ordered Nb₀.₅Ta₀.₅WSi (space group Fmm2) by MACE-MPA-0 (machine-learned potential) => lowest q = 0 optical phonon frequency ν_opt (minus sign if imaginary) 78.77 cm^-1
Ba₂HgO₃ (space group R-3m) by HSE06 => ΔHf -1.98 eV atom⁻¹
ordered CaGe₂As₁.₅P₀.₅ (space group Pm) by SCAN+rVV10 (remark: doubtful: it includes the strain energy of another functional's geometry) => energy of mixing ΔE_mix (reference states: CaGe₂P₂ and CaGe₂As₂, both in space group R-3m) 3.001 meV per atom
Cs2K2OIBr (space group I4mm) by HSE06 => cell volume per atom 39.2 Å3/atom
La5ScIn2N2 (space group I4/mmm) by TM => computed E_gap 0.00 eV
CaMg₂Pd₃ (space group P4/mmm) by HSE06 (remark: without LO-TO splitting) => top zone-centre optical mode 274 cm^-1
anhydrite (CaSO4) (space group Cmcm) by r2SCAN => computed E_gap 6.92 eV
La3P2Se (space group C2/m) by HSEsol+SOC => computed E_gap 0.00 eV
ordered Cs₀.₅Rb₀.₅AuO₂ (space group Amm2) by r2SCAN => effective mass of electrons 1.76 mₑ
W2Ga (space group I4/mcm) by TM => electronic density of states near the Fermi level (within about 0.2 eV) 0.629 states/eV per atom
ordered Sc₂In₀.₅Ga₀.₅N (space group P-6m2) by PBEsol => elastic tensor component C33 218.2 GPa, elastic tensor component C44 70.13 GPa, Poisson's ratio (Voigt–Reuss–Hill average) 0.223, polycrystalline longitudinal sound velocity 6.501 km s⁻¹, polycrystalline transverse sound velocity 3.884 km s⁻¹, Debye temperature from elastic constants 507.2 K
Nb4N5 (space group I4/m), -1.6% biaxial strain in the (001) plane by LAK => electronic density of states near the Fermi level (within about 0.2 eV) 0.180 states/eV per atom